Calculations on tin monoxide (SnO) in Pca21 (+3% [100] uniaxial strain) with WC (remark: doubtful) yield an electron effective mass of 0.55 m_e.
With rev-vdW-DF2, we obtain for β-ditantalum nitride (-2.4% [1-100] uniaxial strain) a density of states within about 0.2 eV of the Fermi level of 0.356 states/eV per atom.